Q: What does PBEsol on r²SCAN geometries give for a Ti vacancy (in the electrode's outer plane; nearest its centre are Ti at 1.8 Å, O at 2.0 Å and N at 2.1 Å) in a stack of m-HfO2(010) with TiN(001) top and bottom electrodes and 3.7 additional O atoms per nm² (remark: atoms' shifts narrowly missed their lab check; one small model of the interface; includes a wider rearrangement of the stack; atoms move off their sites)?
A: The initial-state Ti 2p binding-energy shift caused by the defect (one atom 2.8 Å from the defect's centre) is 0.14 eV, the initial-state Ti 2p binding-energy shift caused by the defect (one atom 2.9 Å from the defect's centre, the lower in value of 2 sorts there) is -0.22 eV, the initial-state Ti 2p binding-energy shift caused by the defect (one atom 2.9 Å from the defect's centre, the higher in value of 2 sorts there) is 0.07 eV, the initial-state Ti 2p binding-energy shift caused by the defect (mean over 2 atoms 3.0 Å from the defect's centre) is 0.16 eV, the initial-state Ti 2p binding-energy shift caused by the defect (one atom 3.1 Å from the defect's centre, the lower in value of 2 sorts there) is -0.05 eV and the initial-state Ti 2p binding-energy shift caused by the defect (one atom 3.1 Å from the defect's centre, the higher in value of 2 sorts there) is 0.08 eV.

Q: What does r²SCAN+rVV10 give for the reaction AsH2* → AsH* + H* (decomposition of an adsorbed fragment; the group's H moves to a surface Ge atom that is two bonds from its site, and its As atom bonds to a surface Ge atom that is two bonds from its site) at the two atoms of one dimer (Ge-AsH2 and Ge-H) on otherwise clean Si(001)-2×1, with its top layer of Ge (2.36 nm² cell) (remark: a bare dimer is flat rather than buckled in some state; a state with two lone dangling bonds may have a lower, spin-polarized form)?
A: The zero-point correction to the reaction energy is 0.01 eV.

Task: estimate the PBE0-D3(BJ)/SMD//B3LYP-D4 with no outer waters result for the formation of the neutral aqueous complex [CoI2(H2O)4] from [CoI(H2O)5]⁺ and I⁻ with release of H2O (remark: the same calculation in ωB97M-V/SMD missed its lab check; the method's mean absolute error on like measurements is 10.0 log units).
Answer: log10 of the binding constant at 25 °C 1.8

Q: What does r²SCAN give for sp²-bonded a-BN with one extra Sc atom (q = +3, EF = Eg/2 above the VBM, average of the lowest-energy sites of all cells) (remark: not checked against measurements; the glass is a bond-switching model; the glass settled further in some cells)?
A: The solution energy (against bulk Sc) is -0.03 eV and the solution energy (against a free Sc atom) is -4.04 eV.

Task: estimate the r²SCAN+rVV10 result for a single W adatom on the Cu_0.75Sn_0.25 top layer of Cu(111) (remark: this method missed its lab check on metal adatoms; functionals disagree on its spin; the added element's arrangement is assumed; one such structure, met by chance).
Answer: adsorption energy from the free atom, once it has entered or rearranged the surface -5.175 eV

Task: estimate the HSE06 ΔSCF result for an In atom (bonded to 5 O at 2.01 to 2.33 Å; 4.0 Å from the defect's centre; 0.7 Å into the amorphous SiO2 from the interface) at an O vacancy with added N (charge +5; 2.1 Å into the amorphous InGaZnO4 from the interface) in a stack of amorphous InGaZnO4 with an amorphous SiO2 overlayer (remark: atoms' shifts narrowly missed their lab check; one small model of the interface; includes a wider rearrangement of the stack; an unsure alignment; atoms move off their sites; the passivant doesn't stay bonded at the defect; includes this model's interface dipole).
Answer: core-level In 3d binding-energy shift (relative to the mean line inside the amorphous InGaZnO4 without the defect) 2.57 eV

Task: estimate the B3LYP-D4/C-PCM result for the first transition state in the aqueous cleavage of the Si-Si bond of Si(OH)-Si at a corner of a ten-atom cage cut from silicon and capped with H, as on a (111) face (a cluster model of silicon) by F⁻ with NH4⁺ (3 further explicit waters, etchant at 1 mol/L, its parts already together, associative path; at this point: Si-F forms).
Answer: Si-Si distance (bond to the leaving group) 2.424 Å, magnitude of the imaginary frequency 123 cm-1, Si-F distance (forming bond) 2.163 Å and angle between the forming bond and the bond to the leaving group 176 degrees

Task: estimate the r²SCAN result for a Ga atom (neighbours O at 1.82, 1.87 and 1.87 Å; H at 1.53 Å; nearest metal Ga at 3.13 Å; 1.53 Å from the defect) at interstitial H (charge -1; as H on metal; nearest metals Ga at 1.5 Å, In at 2.2 Å, Ga at 2.7 Å, Ga at 3.1 Å and Ga at 3.2 Å) in a-InGaO (In:Ga = 1:5) (remark: not checked against measurements; a learned potential made the glass; usually not the lowest form at this charge; without the cell's charged background, about 0.2 eV higher per unit of positive charge; with the core hole its sign may differ).
Answer: initial-state Ga 1s binding-energy shift (relative to its element's mean in the defect-free film) 0.08 eV and initial-state Ga 1s binding-energy shift (relative to the same atom without the defect) -0.14 eV

Q: What does RPBE//rev-vdW-DF2 give for SiH3Cl* → SiH2Cl* + H* on Cl-precovered Co/Si-terminated CoSi(100) (8.5 Cl/nm²) (1.17 nm² of surface per periodic cell) (remark: the surface itself rearranges)?
A: The energy of the transition state relative to the gas-phase reactant is 2.07 eV.

Task: estimate the ωB97X-D3(BJ) result for the reactant complex of the gas-phase oxygen transfer IrCl3 + N2O → IrOCl3 + N2 (triplet).
Answer: N-O distance (bond that the reaction breaks) 1.20 Å, N-O Mayer bond order (bond that the reaction breaks) 1.44, Ir-O distance (bond that the reaction forms) 2.26 Å and Ir-O Mayer bond order (bond that the reaction forms) 0.22

Task: estimate the HSE06 result for the (Cl_C + Ti_Si) complex in 4H-silicon carbide (4H polytype, charge 0, spin 1/2, on the quasi-cubic site of C and the quasi-cubic site of Si, about Cs symmetry, nucleus: Si with 3 C at 1.82 to 1.84 Å and 1 Cl at 2.24 Å, 3.84 Å from the atom with the most spin, mean of 2 alike) (remark: the ground state is unsure).
Answer: net spin on the atom (in its Voronoi cell) 0.009 electrons, net s spin on the atom (in its PAW sphere) 0.001 electrons, net p spin on the atom (in its PAW sphere) 0.003 electrons and net d spin on the atom (in its PAW sphere) 0.001 electrons

Task: estimate the r²SCAN result for Sc dissolved in tetragonal MoSi2 (molybdenum disilicide) (I4/mmm) (chemical potentials bounded by the elemental phases or spontaneous vacancy formation, competing compounds not considered) (remark: this method missed its lab check; may not be converged with the cell's size; this route is in doubt).
Answer: equilibrium activation energy of diffusion by Mo vacancies, from its most stable site (Mo-rich) 11.63 eV and equilibrium activation energy of diffusion by Mo vacancies, from its most stable site (Si-rich) 8.68 eV

Task: estimate the PBE0-D3(BJ)/SMD//B3LYP-D4 with no outer waters result for the aqueous equilibrium [Hf(HPO4)(H2O)6]²⁺ + H3PO4 ⇌ [Hf(H2PO4)2(H2O)6]²⁺ (ligand, in any protonation state: phosphate) (remark: not checked against measurements, and ωB97M-V/SMD's mean absolute error on binding constants is 9.3 log units).
Answer: log10 of the equilibrium constant at 25 °C 7.5

Task: estimate the optB88-vdW on rev-vdW-DF2 geometries result for an ordered monolayer of the phosphonic acid C10H6F17O3P (R-PO(OH)2 → RPO3H* + H*, R = 1H,1H,2H,2H-perfluorodecyl, H* on a surface anion) on bare hexagonal La2O3(0001) (2.99 molecules per nm², 2 per cell) (remark: not checked against measurements; protons moved, so the layer isn't quite the equation's product; includes a rearrangement of the surface).
Answer: reaction energy per molecule (from the uncoated surface and the gas, negative if favourable) -4.84 eV

Q: What does r²SCAN give for an O atom (of a hydroxyl; neighbours Ga at 1.93 Å (which has 4 O), Zn at 2.06 Å (4 O), In at 2.31 Å (6 O); H at 0.982 Å; 0.98 Å from the defect) at interstitial H (charge +1; as a hydroxyl; nearest metals Ga at 2.4 Å, Zn at 2.5 Å, Ga at 2.7 Å, Zn at 2.8 Å and In at 2.9 Å) in amorphous mixed oxide of indium, gallium and zinc in the atomic proportions 1:1:2 (remark: not checked against measurements; a learned potential made the glass; without the cell's charged background, about 0.2 eV higher per unit of positive charge; with the core hole its sign may differ)?
A: The initial-state O 1s binding-energy shift (relative to its element's mean in the defect-free film) is 1.64 eV and the initial-state O 1s binding-energy shift (relative to the same atom without the defect) is 2.03 eV.

Q: What does r²SCAN give for substitutional tungsten (W_Zn) with additional hydrogen near the a-HfO2/a-InGaZn4O7 heterointerface (2.7 Å deep in a-InGaZn4O7, measured from interface 1) (remark: one site in one model; one charge is only metastable; the glass itself may hold the carrier; includes a wider rearrangement of the stack; an unsure charge correction; its depth differs with its charge; not checked against measurements)?
A: The transition level above valence band of amorphous InGaZn4O7 (+5/+4) is 1.69 eV, the transition level above valence band of amorphous InGaZn4O7 (+4/+3) is 1.70 eV and the transition level above valence band of amorphous InGaZn4O7 (+4/+2) is 1.75 eV.